Relaxed structures from a DFT study of As on Ge's site at the 90° Shockley partial in Ge (Fd-3m)

They can include metastable forms and reference structures, such as a clean host or a free molecule. Learned potentials proposed many of the starting structures, and made any amorphous part.

The defect in the dipole's cell (AsGe575, charge +1), relaxed in r2SCAN:
576
Lattice="19.6666 -19.7399 -0.006 21.9507 19.7399 -0.0039 0 0 16.0607" pbc="T T T"
Ge 17.185 -13.557 0.047
Ge 24.104 -13.558 0.039
Ge 19.498 -12.736 0.036
Ge 26.371 -12.69 0.027
Ge 12.456 -10.279 0.034
Ge 14.795 -9.447 -0.002
Ge 10.132 -6.039 0.05
Ge 32.078 6.051 0.043
Ge 34.409 6.956 0.049
Ge 27.414 9.461 -0.003
Ge 29.753 10.292 0.031
Ge 15.837 12.703 0.031
Ge 22.713 12.746 0.038
Ge 18.106 13.566 0.04
Ge 25.025 13.568 0.048
Ge 21.937 -16.855 0.1
Ge 17.291 -16.018 0.089
Ge 7.8 -6.943 0.055
Ge 10.12 -3.516 0.071
Ge 33.165 -3.026 0.12
Ge 5.277 -2.868 0.115
Ge 36.933 2.881 0.104
Ge 9.039 3.029 0.115
Ge 32.085 3.526 0.067
Ge 4.54 3.729 0.1
Ge 18.009 16.018 0.103
Ge 24.921 16.029 0.094
Ge 20.277 16.866 0.102
Ge 39.615 -0.414 0.185
Ge 2.586 0.424 0.201
Ge 4.94 -0.408 0.268
Ge 37.253 0.419 0.251
Ge 32.704 -0.651 0.536
Ge 9.485 0.652 0.548
Ge 30.339 -0.661 1.506
Ge 11.861 0.668 1.492
Ge 16.445 -0.413 1.763
Ge 23.391 -0.403 1.827
Ge 18.805 0.417 1.826
Ge 25.749 0.43 1.773
Ge 29.774 -10.226 1.935
Ge 32.088 -7.094 1.934
Ge 25.226 -6.99 1.939
Ge 20.664 -6.161 1.941
Ge 27.526 -6.187 1.916
Ge 20.773 -3.699 1.898
Ge 27.583 -3.748 1.878
Ge 13.729 -3.627 1.898
Ge 29.895 -3.043 1.867
Ge 16.132 -2.862 1.891
Ge 23.106 -2.855 1.889
Ge 19.097 2.869 1.888
Ge 26.07 2.878 1.892
Ge 12.306 3.049 1.863
Ge 28.472 3.647 1.902
Ge 21.43 3.711 1.899
Ge 14.619 3.755 1.876
Ge 14.678 6.194 1.918
Ge 21.542 6.173 1.941
Ge 16.978 6.999 1.94
Ge 10.12 7.1 1.936
Ge 12.432 10.232 1.941
Ge 15.997 -12.743 2.049
Ge 22.956 -12.731 2.039
Ge 15.972 -10.269 2.01
Ge 22.916 -10.276 1.993
Ge 18.302 -9.453 1.995
Ge 11.289 -9.42 2.043
Ge 25.207 -9.435 1.98
Ge 18.334 -6.987 1.951
Ge 11.304 -6.91 2.045
Ge 34.358 -6.248 2.04
Ge 13.663 -6.113 1.958
Ge 28.543 6.131 1.958
Ge 7.849 6.256 2.047
Ge 30.904 6.922 2.04
Ge 23.871 7 1.952
Ge 16.999 9.445 1.982
Ge 30.921 9.432 2.039
Ge 23.908 9.465 1.995
Ge 19.291 10.285 1.994
Ge 26.237 10.282 2.009
Ge 19.254 12.74 2.042
Ge 26.214 12.755 2.049
Ge 18.479 -16.847 2.106
Ge 20.771 -16.017 2.098
Ge 13.671 -13.582 2.066
Ge 20.662 -13.561 2.05
Ge 6.588 -6.145 2.068
Ge 34.304 -3.817 2.11
Ge 6.508 -3.669 2.108
Ge 36.524 -2.886 2.112
Ge 8.826 -2.767 2.119
Ge 33.384 2.782 2.111
Ge 5.688 2.896 2.118
Ge 35.703 3.683 2.099
Ge 7.91 3.825 2.111
Ge 21.547 13.571 2.052
Ge 21.44 16.028 2.102
Ge 23.73 16.858 2.109
Ge 1.466 -0.418 2.198
Ge 40.731 0.429 2.187
Ge 36.158 -0.436 2.289
Ge 6.049 0.445 2.299
Ge 8.43 -0.324 2.486
Ge 33.781 0.339 2.463
Ge 12.928 -0.31 3.574
Ge 29.275 0.326 3.584
Ge 26.877 -0.415 3.748
Ge 15.326 0.427 3.746
Ge 19.924 -0.417 3.84
Ge 22.276 0.431 3.842
Ge 28.627 -9.445 3.945
Ge 28.629 -7.026 3.928
Ge 30.944 -6.325 3.927
Ge 24.114 -6.146 3.941
Ge 30.951 -3.924 3.896
Ge 17.282 -3.697 3.905
Ge 24.217 -3.687 3.899
Ge 19.641 -2.871 3.902
Ge 26.534 -2.861 3.876
Ge 12.559 -2.76 3.897
Ge 29.648 2.776 3.895
Ge 15.668 2.873 3.875
Ge 22.562 2.885 3.903
Ge 17.986 3.699 3.899
Ge 24.921 3.712 3.905
Ge 11.257 3.933 3.895
Ge 18.09 6.159 3.943
Ge 11.261 6.334 3.931
Ge 13.576 7.034 3.93
Ge 26.371 -12.689 4.042
Ge 12.457 -10.278 4.049
Ge 19.463 -10.273 4.008
Ge 26.338 -10.256 3.992
Ge 14.796 -9.446 4.013
Ge 21.774 -9.446 3.995
Ge 14.825 -6.962 3.97
Ge 21.804 -6.985 3.954
Ge 17.179 -6.163 3.954
Ge 25.028 6.178 3.954
Ge 20.401 6.996 3.953
Ge 27.381 6.977 3.97
Ge 13.579 9.453 3.951
Ge 20.434 9.456 3.996
Ge 27.414 9.461 4.013
Ge 15.869 10.264 3.995
Ge 22.745 10.284 4.008
Ge 29.754 10.291 4.047
Ge 15.838 12.698 4.047
Ge 21.937 -16.855 4.113
Ge 17.291 -16.016 4.106
Ge 17.187 -13.556 4.063
Ge 24.104 -13.558 4.054
Ge 19.498 -12.735 4.051
Ge 7.801 -6.944 4.07
Ge 10.132 -6.04 4.065
Ge 10.12 -3.517 4.087
Ge 33.168 -3.015 4.122
Ge 5.276 -2.868 4.129
Ge 36.935 2.882 4.12
Ge 9.038 3.03 4.13
Ge 32.088 3.531 4.08
Ge 4.54 3.729 4.114
Ge 32.078 6.053 4.06
Ge 34.41 6.957 4.064
Ge 22.713 12.746 4.053
Ge 18.105 13.567 4.056
Ge 25.024 13.569 4.062
Ge 18.007 16.019 4.113
Ge 24.921 16.03 4.107
Ge 20.275 16.866 4.117
Ge 39.626 -0.413 4.204
Ge 2.581 0.424 4.212
Ge 4.937 -0.408 4.281
Ge 37.272 0.422 4.268
Ge 32.718 -0.637 4.548
Ge 9.486 0.652 4.563
Ge 30.348 -0.656 5.51
Ge 11.861 0.668 5.506
Ge 16.446 -0.413 5.779
Ge 23.399 -0.403 5.841
Ge 18.806 0.416 5.842
Ge 25.759 0.428 5.78
Ge 29.774 -10.225 5.95
Ge 32.087 -7.091 5.945
Ge 27.527 -6.184 5.93
Ge 20.774 -3.698 5.914
Ge 27.585 -3.745 5.89
Ge 13.73 -3.628 5.913
Ge 29.898 -3.037 5.875
Ge 16.133 -2.862 5.906
Ge 23.107 -2.855 5.903
Ge 19.097 2.868 5.903
Ge 26.073 2.876 5.905
Ge 12.306 3.05 5.878
Ge 28.475 3.643 5.91
Ge 21.43 3.711 5.914
Ge 14.619 3.756 5.892
Ge 14.678 6.195 5.934
Ge 15.972 -10.268 6.025
Ge 22.917 -10.275 6.008
Ge 18.302 -9.452 6.01
Ge 25.208 -9.433 5.995
Ge 18.335 -6.987 5.967
Ge 25.227 -6.988 5.954
Ge 20.665 -6.16 5.956
Ge 13.664 -6.113 5.973
Ge 28.544 6.127 5.971
Ge 21.542 6.173 5.956
Ge 16.977 7.001 5.957
Ge 23.871 6.999 5.967
Ge 10.12 7.101 5.951
Ge 17 9.446 5.999
Ge 23.907 9.465 6.011
Ge 12.432 10.235 5.955
Ge 19.292 10.284 6.009
Ge 26.236 10.283 6.024
Ge 18.483 -16.846 6.12
Ge 20.774 -16.017 6.112
Ge 13.673 -13.581 6.08
Ge 20.663 -13.56 6.065
Ge 15.998 -12.741 6.064
Ge 22.956 -12.73 6.055
Ge 11.29 -9.42 6.058
Ge 11.304 -6.91 6.06
Ge 34.358 -6.247 6.053
Ge 6.588 -6.144 6.083
Ge 34.301 -3.816 6.112
Ge 6.508 -3.669 6.123
Ge 36.523 -2.887 6.123
Ge 8.826 -2.767 6.134
Ge 33.385 2.783 6.125
Ge 5.686 2.897 6.133
Ge 35.704 3.685 6.113
Ge 7.908 3.826 6.126
Ge 7.849 6.257 6.061
Ge 30.905 6.922 6.055
Ge 30.921 9.433 6.056
Ge 19.256 12.739 6.055
Ge 26.213 12.756 6.064
Ge 21.548 13.571 6.066
Ge 21.442 16.028 6.114
Ge 23.732 16.858 6.124
Ge 1.473 -0.418 6.216
Ge 40.743 0.431 6.203
Ge 36.165 -0.436 6.3
Ge 6.047 0.445 6.313
Ge 8.428 -0.324 6.499
Ge 33.789 0.342 6.48
Ge 12.927 -0.31 7.589
Ge 29.278 0.325 7.59
Ge 26.88 -0.414 7.761
Ge 15.325 0.426 7.761
Ge 28.629 -7.025 7.941
Ge 30.944 -6.325 7.94
Ge 30.947 -3.925 7.905
Ge 17.282 -3.697 7.92
Ge 24.217 -3.686 7.914
Ge 19.642 -2.871 7.917
Ge 26.535 -2.859 7.888
Ge 12.559 -2.76 7.912
Ge 19.928 -0.417 7.856
Ge 22.282 0.431 7.855
Ge 29.646 2.774 7.908
Ge 15.668 2.872 7.89
Ge 22.564 2.885 7.918
Ge 17.986 3.699 7.914
Ge 24.923 3.711 7.919
Ge 11.257 3.933 7.91
Ge 11.261 6.335 7.946
Ge 13.576 7.037 7.946
Ge 19.464 -10.272 8.023
Ge 26.338 -10.255 8.007
Ge 14.796 -9.447 8.028
Ge 21.775 -9.445 8.01
Ge 28.628 -9.444 7.96
Ge 14.825 -6.962 7.986
Ge 21.805 -6.984 7.968
Ge 17.179 -6.163 7.969
Ge 24.115 -6.145 7.956
Ge 18.091 6.158 7.958
Ge 25.028 6.177 7.969
Ge 20.401 6.996 7.969
Ge 27.381 6.977 7.983
Ge 13.579 9.456 7.965
Ge 20.435 9.456 8.012
Ge 27.414 9.461 8.027
Ge 15.868 10.269 8.012
Ge 22.745 10.285 8.023
Ge 21.937 -16.854 8.13
Ge 17.296 -16.016 8.12
Ge 17.187 -13.555 8.077
Ge 24.105 -13.557 8.069
Ge 19.5 -12.734 8.067
Ge 26.372 -12.688 8.057
Ge 12.456 -10.278 8.065
Ge 7.8 -6.942 8.085
Ge 10.132 -6.039 8.08
Ge 10.12 -3.516 8.102
Ge 33.165 -3.02 8.126
Ge 5.277 -2.868 8.145
Ge 36.939 2.884 8.132
Ge 9.038 3.03 8.145
Ge 32.086 3.526 8.092
Ge 4.54 3.73 8.131
Ge 32.079 6.052 8.077
Ge 34.41 6.957 8.078
Ge 29.753 10.293 8.061
Ge 15.838 12.705 8.062
Ge 22.713 12.746 8.068
Ge 18.108 13.566 8.069
Ge 25.025 13.568 8.078
Ge 18.013 16.017 8.119
Ge 24.921 16.029 8.124
Ge 20.281 16.865 8.131
Ge 39.637 -0.414 8.22
Ge 2.585 0.425 8.23
Ge 4.94 -0.408 8.297
Ge 37.285 0.427 8.271
Ge 32.716 -0.645 8.556
Ge 9.484 0.652 8.578
Ge 30.349 -0.652 9.523
Ge 11.861 0.668 9.521
Ge 16.446 -0.413 9.793
Ge 25.764 0.428 9.795
Ge 27.529 -6.182 9.945
Ge 20.774 -3.699 9.93
Ge 27.586 -3.742 9.903
Ge 13.729 -3.627 9.928
Ge 29.898 -3.032 9.885
Ge 16.132 -2.862 9.921
Ge 23.107 -2.855 9.917
Ge 23.401 -0.403 9.858
Ge 18.806 0.416 9.855
Ge 19.098 2.868 9.918
Ge 26.073 2.877 9.921
Ge 12.306 3.049 9.893
Ge 28.474 3.646 9.922
Ge 21.43 3.711 9.929
Ge 14.619 3.755 9.906
Ge 14.678 6.194 9.948
Ge 15.971 -10.27 10.04
Ge 22.918 -10.273 10.023
Ge 29.776 -10.222 9.965
Ge 18.302 -9.453 10.025
Ge 25.209 -9.431 10.01
Ge 32.09 -7.086 9.959
Ge 18.334 -6.987 9.982
Ge 25.229 -6.986 9.968
Ge 20.665 -6.161 9.971
Ge 13.663 -6.113 9.988
Ge 28.544 6.13 9.986
Ge 21.542 6.173 9.971
Ge 16.978 6.999 9.971
Ge 23.872 7 9.981
Ge 10.121 7.103 9.966
Ge 17 9.444 10.013
Ge 23.908 9.465 10.025
Ge 12.434 10.238 9.971
Ge 19.292 10.284 10.024
Ge 26.237 10.283 10.039
Ge 18.483 -16.845 10.138
Ge 20.774 -16.016 10.129
Ge 13.671 -13.582 10.095
Ge 20.665 -13.559 10.081
Ge 15.999 -12.744 10.079
Ge 22.958 -12.729 10.07
Ge 11.289 -9.419 10.073
Ge 11.304 -6.909 10.075
Ge 34.359 -6.237 10.072
Ge 6.588 -6.144 10.099
Ge 34.31 -3.797 10.117
Ge 6.508 -3.669 10.139
Ge 36.544 -2.895 10.138
Ge 8.827 -2.767 10.149
Ge 33.383 2.788 10.147
Ge 5.688 2.897 10.149
Ge 35.712 3.68 10.129
Ge 7.91 3.827 10.141
Ge 7.85 6.258 10.077
Ge 30.903 6.926 10.068
Ge 30.92 9.436 10.07
Ge 19.257 12.739 10.071
Ge 26.214 12.755 10.08
Ge 21.549 13.57 10.083
Ge 21.442 16.026 10.131
Ge 23.732 16.859 10.14
Ge 1.474 -0.417 10.232
Ge 40.744 0.432 10.223
Ge 36.218 -0.447 10.317
Ge 6.049 0.445 10.329
Ge 33.852 0.34 10.44
Ge 8.43 -0.324 10.515
Ge 12.927 -0.31 11.604
Ge 29.28 0.34 11.596
Ge 26.878 -0.413 11.786
Ge 15.326 0.426 11.775
Ge 30.944 -3.914 11.918
Ge 17.281 -3.697 11.935
Ge 24.217 -3.686 11.93
Ge 19.641 -2.871 11.932
Ge 26.536 -2.858 11.902
Ge 12.559 -2.76 11.927
Ge 19.924 -0.417 11.869
Ge 22.277 0.431 11.869
Ge 29.642 2.786 11.926
Ge 15.669 2.872 11.905
Ge 22.563 2.885 11.932
Ge 17.987 3.698 11.929
Ge 24.922 3.712 11.934
Ge 11.257 3.933 11.925
Ge 19.463 -10.273 12.038
Ge 26.341 -10.251 12.022
Ge 14.795 -9.447 12.043
Ge 21.775 -9.445 12.025
Ge 28.632 -9.44 11.975
Ge 14.825 -6.962 12.001
Ge 21.804 -6.985 11.984
Ge 28.633 -7.019 11.957
Ge 30.953 -6.321 11.957
Ge 17.178 -6.164 11.984
Ge 24.115 -6.145 11.971
Ge 18.091 6.157 11.973
Ge 25.027 6.178 11.984
Ge 11.261 6.334 11.961
Ge 13.577 7.035 11.96
Ge 20.401 6.996 11.984
Ge 27.381 6.977 11.999
Ge 13.579 9.454 11.979
Ge 20.435 9.456 12.027
Ge 27.414 9.461 12.042
Ge 15.868 10.266 12.025
Ge 22.746 10.284 12.039
Ge 21.939 -16.854 12.145
Ge 17.295 -16.015 12.138
Ge 17.187 -13.555 12.093
Ge 24.106 -13.556 12.084
Ge 19.499 -12.734 12.082
Ge 26.373 -12.686 12.073
Ge 12.456 -10.278 12.079
Ge 7.8 -6.943 12.101
Ge 10.132 -6.039 12.095
Ge 10.12 -3.516 12.117
Ge 32.079 3.536 12.108
Ge 4.542 3.731 12.145
Ge 32.077 6.06 12.087
Ge 34.411 6.957 12.094
Ge 29.753 10.293 12.077
Ge 15.839 12.702 12.076
Ge 22.714 12.745 12.084
Ge 18.109 13.56 12.087
Ge 25.025 13.568 12.093
Ge 18.014 16.01 12.144
Ge 24.921 16.029 12.139
Ge 20.279 16.864 12.148
Ge 33.177 -3.037 12.163
Ge 5.277 -2.868 12.16
Ge 39.638 -0.414 12.239
Ge 2.585 0.425 12.247
Ge 36.938 2.883 12.153
Ge 9.038 3.03 12.16
Ge 4.94 -0.408 12.313
Ge 37.287 0.427 12.308
As 32.687 -0.629 12.534
Ge 9.486 0.652 12.594
Ge 11.861 0.668 13.536
Ge 30.25 -0.669 13.565
Ge 16.445 -0.413 13.808
Ge 25.75 0.432 13.81
Ge 20.773 -3.699 13.944
Ge 27.574 -3.745 13.921
Ge 13.729 -3.628 13.943
Ge 29.905 -3.062 13.918
Ge 16.132 -2.862 13.936
Ge 23.106 -2.855 13.933
Ge 23.392 -0.403 13.871
Ge 18.805 0.416 13.871
Ge 19.097 2.868 13.933
Ge 26.07 2.879 13.936
Ge 12.306 3.05 13.908
Ge 28.472 3.645 13.945
Ge 21.43 3.711 13.944
Ge 14.619 3.755 13.921
Ge 22.917 -10.274 14.038
Ge 29.775 -10.225 13.98
Ge 18.3 -9.454 14.04
Ge 25.209 -9.432 14.025
Ge 32.087 -7.092 13.977
Ge 18.333 -6.988 13.997
Ge 25.225 -6.987 13.984
Ge 20.664 -6.161 13.986
Ge 27.53 -6.186 13.962
Ge 13.663 -6.113 14.004
Ge 28.543 6.13 14.002
Ge 14.678 6.194 13.963
Ge 21.542 6.173 13.987
Ge 16.978 7 13.985
Ge 23.871 7 13.997
Ge 10.12 7.101 13.981
Ge 17 9.445 14.028
Ge 23.908 9.465 14.041
Ge 12.433 10.233 13.985
Ge 19.292 10.283 14.041
Ge 20.775 -16.016 14.144
Ge 13.668 -13.585 14.112
Ge 20.664 -13.56 14.096
Ge 15.995 -12.745 14.094
Ge 22.957 -12.73 14.085
Ge 15.97 -10.271 14.055
Ge 11.289 -9.42 14.088
Ge 11.304 -6.909 14.09
Ge 34.356 -6.245 14.081
Ge 6.588 -6.144 14.114
Ge 33.371 2.784 14.145
Ge 35.699 3.678 14.144
Ge 7.849 6.257 14.092
Ge 30.903 6.923 14.086
Ge 30.92 9.434 14.085
Ge 26.237 10.282 14.055
Ge 19.257 12.738 14.09
Ge 26.214 12.755 14.095
Ge 21.549 13.57 14.097
Ge 21.442 16.027 14.148
Ge 18.484 -16.846 14.153
Ge 34.309 -3.809 14.168
Ge 6.508 -3.669 14.154
Ge 36.535 -2.896 14.155
Ge 8.826 -2.767 14.164
Ge 1.474 -0.418 14.249
Ge 40.744 0.43 14.24
Ge 5.688 2.897 14.164
Ge 7.91 3.826 14.156
Ge 23.732 16.858 14.155
Ge 36.158 -0.45 14.318
Ge 6.049 0.445 14.345
Ge 8.43 -0.324 14.53
Ge 33.769 0.331 14.507
Ge 12.927 -0.31 15.619
Ge 29.249 0.339 15.662
Ge 26.853 -0.416 15.796
Ge 15.325 0.426 15.791
Ge 24.213 -3.689 15.944
Ge 19.641 -2.872 15.948
Ge 26.533 -2.861 15.925
Ge 12.559 -2.76 15.943
Ge 19.923 -0.417 15.885
Ge 22.275 0.431 15.886
Ge 29.641 2.785 15.947
Ge 15.668 2.872 15.92
Ge 22.562 2.885 15.948
Ge 17.986 3.699 15.944
Ge 11.257 3.933 15.94
Ge 26.337 -10.257 16.038
Ge 21.774 -9.446 16.041
Ge 28.627 -9.448 15.991
Ge 14.825 -6.962 16.016
Ge 21.802 -6.986 15.999
Ge 28.627 -7.03 15.974
Ge 30.944 -6.335 15.975
Ge 17.179 -6.164 15.999
Ge 24.114 -6.147 15.988
Ge 30.951 -3.936 15.954
Ge 17.281 -3.697 15.95
Ge 24.921 3.712 15.951
Ge 18.091 6.158 15.988
Ge 25.027 6.178 16
Ge 11.261 6.334 15.977
Ge 13.576 7.035 15.975
Ge 20.401 6.995 15.999
Ge 27.381 6.977 16.015
Ge 13.579 9.454 15.996
Ge 20.435 9.455 16.043
Ge 15.868 10.267 16.039
Ge 19.462 -10.274 16.053
Ge 22.745 10.285 16.054
